DFT results

When the etch step (*O)2SiF2 + Cl2(g) → (*O)SiClF2 + *OCl (Cl2 breaking the Si-O back bond; once the site has reacted with 1 HF) on amorphous SiO2 with a surface concentration of 1.4 free –OH sites/nm² (Si site with initial bond lengths Si-F 1.58, 1.58 Å and Si-O 1.59, 1.60 Å, breaking the 1.59 Å bond, 1.45 nm² cell) is calculated with r2SCAN+rVV10 (remark: one patch of a glass that a learned potential made; one site of one small amorphous model; the surface is metastable, as it has a lower form), the outward dipole moment of the cell with the products adsorbed, relative to the unreacted surface is -0.01 e Å.
When the etch step (*Si)2(*SiCl)Si• + COF2(g) → (*Si)2(*SiCl)SiF + COF(g) (the dangling bond taking F from COF2) on Cl-terminated Si(100)-(2×1) (one Cl per dimer atom) (cell area 1.18 nm²) is calculated with r2SCAN+rVV10, the change in surface-normal dipole per cell at the TS vs. the pre-reaction surface (outward positive) is 0.06 e Å, the Hirshfeld charge on the reacting Si atom at the transition state is 0.09 e, the Hirshfeld charge on the reacting C atom at the transition state is 0.30 e and the Hirshfeld charge on the reacting F atom at the transition state is -0.12 e.